Formula	Case	Theory	Result
reactant complex (RC) for the ligand-exchange reaction ScBr3 + SiCl4 → ScBr2Cl + SiBrCl3 in the gas phase	multiplicity: singlet	ωB97X-D3(BJ)	entropy relative to the separated reactants at 298 K and 1 bar -147.1 J/(mol K); Σq_Hirshfeld (atoms of reactant 1) -0.31 e
the product complex of the gas-phase silylation Sc(acac)3 + SiH4 → Sc(SiH3)(acac)2 + Hacac	singlet; Hacac: acetylacetone (enol), acac: acetylacetonate	ωB97X-D3(BJ)	entropy relative to the separated reactants at 298 K and 1 bar -124.1 J/(mol K); Σq_Hirshfeld (atoms of reactant 1) 0.23 e
reactant complex of the gas-phase reaction Hf(CH3O)3Cp + SiH(OSiH3)3 → HfH(CH3O)2Cp + Si(OCH3)(OSiH3)3	singlet; second reactant: a molecular model of a hydride; surface modeled: silica	ωB97X-D3(BJ)	entropy relative to the separated reactants at 298 K and 1 bar -239.0 J/(mol K); hafnium–oxygen interatomic distance for the additional bond joining the reactants 2.27 angstrom; Mayer bond order of the additional Hf–O bond between the two reactants 0.32; Σq_Hirshfeld (atoms of reactant 1) 0.20 e
reactant complex of the gas-phase abstraction Ru(cymene)(chd) + CH3 → Ru(cyclo[C(CH(CH3)2)CHCHC(CH2)CHCH])(chd) + CH4	doublet; chd: 1,3-cyclohexadiene, cymene: p-cymene	ωB97X-D3(BJ)	entropy relative to the separated reactants at 298 K and 1 bar -104.0 J/(mol K); Σq_Hirshfeld (atoms of reactant 1) -0.01 e; sum of atomic spin populations over the first reactant 0.03
the reactant complex of the gas-phase ligand exchange MoH2(EtCp)2 + Al(CH3)3 → MoH(EtCp)2(CH3) + AlH(CH3)2	singlet	ωB97X-D3(BJ)	entropy relative to the separated reactants at 298 K and 1 bar -193.9 J/(mol K); molybdenum–aluminum interatomic distance for the additional bond joining the reactants 3.18 angstrom; Mayer bond order of the additional Mo–Al bond between the two reactants 0.22; Σq_Hirshfeld (atoms of reactant 1) 0.35 e
post-reaction complex for the gas-phase ligand metathesis NbF5 + In(CH3)3 → Nb(CH3)F4 + In(CH3)2F	multiplicity: singlet	ωB97X-D3(BJ)	entropy relative to the separated reactants at 298 K and 1 bar -175.0 J/(mol K); fluorine–indium interatomic distance for the additional bond joining the reactants 2.21 angstrom; Mayer bond order of the additional F–In bond between the two reactants 0.25; Σq_Hirshfeld (atoms of reactant 1) -0.29 e
reactant complex of the gas-phase abstraction WH2Cp2 + F → WHCp2 + HF	multiplicity: doublet	ωB97X-D3(BJ)	entropy relative to the separated reactants at 298 K and 1 bar -106.1 J/(mol K); tungsten–fluorine interatomic distance for the additional bond joining the reactants 2.00 angstrom; Mayer bond order of the additional W–F bond between the two reactants 0.79; Σq_Hirshfeld (atoms of reactant 1) 0.32 e; sum of atomic spin populations over the first reactant 0.94
entrance complex for the TiCl3 + GeH3Cl abstraction channel of the gas-phase TiCl4 + GeH3 reaction	multiplicity: doublet	ωB97X-D3(BJ)	entropy relative to the separated reactants at 298 K and 1 bar -97.0 J/(mol K); Σq_Hirshfeld (atoms of reactant 1) 0.01 e; sum of atomic spin populations over the first reactant 0.02
Hf(OH)F3···H2O precursor complex on the gas-phase protolysis pathway to Hf(OH)2F2 + HF	multiplicity: singlet	ωB97X-D3(BJ)	entropy relative to the separated reactants at 298 K and 1 bar -131.7 J/(mol K); Σq_Hirshfeld (atoms of reactant 1) -0.22 e
an intermediate of the gas-phase ligand exchange TaCp(CO)4 + AlCl3 → TaCl(CO)4 + AlCpCl2	singlet, with both the old and the new bonds	ωB97X-D3(BJ)	entropy relative to the separated reactants at 298 K and 1 bar -185.4 J/(mol K); tantalum–chlorine interatomic distance for the additional bond joining the reactants 2.67 angstrom; Mayer bond order of the additional Ta–Cl bond between the two reactants 0.35; Σq_Hirshfeld (atoms of reactant 1) 0.01 e
the reactant complex of the gas-phase oxidative addition Pt(CH3)2(CO) + CH3CH2I → Pt(C2H5)(CH3)2I(CO)	singlet	ωB97X-D3(BJ)	entropy relative to the separated reactants at 298 K and 1 bar -174.6 J/(mol K); Σq_Hirshfeld (atoms of reactant 1) -0.22 e
post-reaction complex for the gas-phase ligand metathesis RhCl(CO)2 + BBr3 → RhBr(CO)2 + BBr2Cl	multiplicity: singlet	ωB97X-D3(BJ)	entropy relative to the separated reactants at 298 K and 1 bar -179.1 J/(mol K); rhodium–bromine interatomic distance for the additional bond joining the reactants 2.48 angstrom; Mayer bond order of the additional Rh–Br bond between the two reactants 0.55; Σq_Hirshfeld (atoms of reactant 1) 0.10 e
product complex for the gas-phase protonolysis reaction ScCl3 + HBr → ScBrCl2 + HCl	multiplicity: singlet	ωB97X-D3(BJ)	entropy relative to the separated reactants at 298 K and 1 bar -118.1 J/(mol K); Σq_Hirshfeld (atoms of reactant 1) 0.07 e
intermediate in the gas-phase ligand metathesis HfF4 + BCl3 → HfClF3 + BCl2F	total spin 0, having both the existing and the new bonds	ωB97X-D3(BJ)	entropy relative to the separated reactants at 298 K and 1 bar -157.3 J/(mol K); hafnium–chlorine interatomic distance for the additional bond joining the reactants 2.68 angstrom; Mayer bond order of the additional Hf–Cl bond between the two reactants 0.43; Σq_Hirshfeld (atoms of reactant 1) -0.05 e
reactant complex (RC) for the ligand-exchange reaction WH3F3 + AlH3 → WH4F2 + AlH2F in the gas phase	multiplicity: singlet	ωB97X-D3(BJ)	entropy relative to the separated reactants at 298 K and 1 bar -152.7 J/(mol K); tungsten–aluminum interatomic distance for the additional bond joining the reactants 2.79 angstrom; Mayer bond order of the additional W–Al bond between the two reactants 0.36; hydrogen–aluminum interatomic distance for the additional bond joining the reactants 1.82 angstrom; Mayer bond order of the additional H–Al bond between the two reactants 0.32; Σq_Hirshfeld (atoms of reactant 1) -0.02 e
MoO2(OH)Br···H2O precursor complex on the gas-phase protolysis pathway to MoO2(OH)2 + HBr	multiplicity: singlet	ωB97X-D3(BJ)	entropy relative to the separated reactants at 298 K and 1 bar -139.2 J/(mol K); Σq_Hirshfeld (atoms of reactant 1) -0.12 e